compound	space group	system	functional	remark	result
YCoNi3Sn6	No. 8	-	DFT (r2SCAN)	-	DOS within ~0.4 eV of EF 0.543 states/eV per atom
Mn2IrCo2CuAl2	P-4m2	P-4m2 order with 100% unlike pairs	DFT (r2SCAN)	-	DOS within ~0.4 eV of EF 0.361 states/eV per atom; DOS spin polarization near EF 21.38 %; highest spin magnetic moment among all atomic sites 3.449 Bohr magnetons
Sc2Al3SiGe	No. 2	-	hybrid DFT (HSE06)	-	DOS within ~0.4 eV of EF 0.249 states/eV per atom
NbVB2	No. 11	P21/m-ordered, unlike-pair fraction 40%	DFT (PBEsol)	-	DOS within ~0.4 eV of EF 0.300 states/eV per atom; E − E(Amm2 ordering) 4.123 meV/atom
MnFe4Co2Pd	I4/mmm	-	DFT (PBEsol)	-	DOS within ~0.4 eV of EF 0.988 states/eV per atom; DOS spin polarization near EF -27.60 %; highest spin magnetic moment among all atomic sites 2.751 Bohr magnetons
ScCoSiC	No. 26	-	hybrid DFT (HSE06)	-	DOS within ~0.4 eV of EF 0.362 states/eV per atom
C10H10CuN2S8	No. 2	-	DFT (r2SCAN)	-	DOS within ~0.4 eV of EF 0.153 states/eV per atom
ordered NbSn1.5Ge0.5	No. 43	uniaxial strain ∥ [001]: +2.4%	hybrid DFT (HSE06)	-	DOS within ~0.4 eV of EF 0.419 states/eV per atom
YSb2	No. 129	lattice fixed to that of USb2	AM05	-	DOS within ~0.4 eV of EF 0.650 states/eV per atom
NbTe2	No. 194	(0001)-plane biaxial strain: +2%, cell clamped out of plane	DFT (r2SCAN)	-	DOS within ~0.4 eV of EF 0.667 states/eV per atom
Nb15Cr	No. 65	-	DFT (PBEsol)	-	DOS within ~0.4 eV of EF 1.335 states/eV per atom
La3YSc2O6	No. 12	uniaxial strain ∥ [001]: -0.5%	DFT (r2SCAN)	-	DOS within ~0.4 eV of EF 0.326 states/eV per atom; E(ε) − E(0) 0.232 meV/atom; tension-positive uniaxial stress -0.707 GPa
Ta2IrNi8	C2/m	-	hybrid DFT (HSE06)	-	DOS within ~0.4 eV of EF 0.580 states/eV per atom
Co2NiIr2Al5	No. 2	P-1 site ordering	DFT (PBEsol)	-	DOS within ~0.4 eV of EF 0.430 states/eV per atom; E − E(Cm ordering) -7.702 meV/atom
V3Se	I-42m	+1.5% uniaxial strain along [001]	SCAN+rVV10	-	DOS within ~0.4 eV of EF 0.820 states/eV per atom
TiCu3Al8	C222	at 12 GPa	TM	-	DOS within ~0.4 eV of EF 0.373 states/eV per atom
Sc3Ag3VSe8	No. 166	-	DFT (PBEsol)	-	DOS within ~0.4 eV of EF 0.379 states/eV per atom; DOS spin polarization near EF 63.47 %; highest spin magnetic moment among all atomic sites 1.358 Bohr magnetons
ordered CdS0.375Se0.5Te0.125	No. 123	-	DFT (r2SCAN)	-	DOS within ~0.4 eV of EF 0.101 states/eV per atom
Ag8In3Sn	No. 160	-	HSE03	-	DOS within ~0.4 eV of EF 0.314 states/eV per atom
Fe4CoNi15	P4/mmm	-	DFT (PBEsol)	-	DOS within ~0.4 eV of EF 0.991 states/eV per atom; DOS spin polarization near EF -64.05 %; Hill shear modulus 109.8 GPa; polycrystalline Young's modulus (Hill) 283.7 GPa; c11 319.5 GPa; c12 184.7 GPa
TiWAl10	No. 149	-	rVV10	-	DOS within ~0.4 eV of EF 0.508 states/eV per atom; DOS spin polarization near EF -1.84 %
FeCoPd4Si10	C2/m	-	DFT (r2SCAN)	-	DOS within ~0.4 eV of EF 0.398 states/eV per atom; DOS spin polarization near EF 2.53 %; highest spin magnetic moment among all atomic sites 1.379 Bohr magnetons
Re2Pt2Se5Te3	P3m1	-	hybrid DFT (HSE06)	-	DOS within ~0.4 eV of EF 0.264 states/eV per atom; DOS spin polarization near EF -23.78 %
Ni2Au3CuSn6	No. 163	at 12 GPa	BEEF-vdW	-	DOS within ~0.4 eV of EF 0.346 states/eV per atom
ordered Hf0.25Ti0.75Se2	No. 12	at 1 GPa	DFT (PBEsol)	-	DOS within ~0.4 eV of EF 0.303 states/eV per atom
HgScAu	No. 189	-	SG4	-	DOS within ~0.4 eV of EF 0.664 states/eV per atom
Ni4AgPdSn8	No. 12	-	DFT (PBEsol)	-	DOS within ~0.4 eV of EF 0.365 states/eV per atom
YLuCu2Si2	No. 187	-	GAM	-	DOS within ~0.4 eV of EF 0.390 states/eV per atom
VPt2Al4	No. 166	-	DFT (PBEsol)	not the ground state	DOS within ~0.4 eV of EF 0.500 states/eV per atom; Hill shear modulus 80.26 GPa; polycrystalline Young's modulus (Hill) 206.0 GPa; c11 283.5 GPa; c12 114.6 GPa; c13 86.90 GPa
RhSn4	No. 152	at 2 GPa	DFT (r2SCAN)	-	DOS within ~0.4 eV of EF 0.281 states/eV per atom
TiRu5CoAl5	No. 119	-	rSCAN	-	DOS within ~0.4 eV of EF 0.634 states/eV per atom
PtAg	No. 59	-	hybrid DFT (HSE06)	-	DOS within ~0.4 eV of EF 0.313 states/eV per atom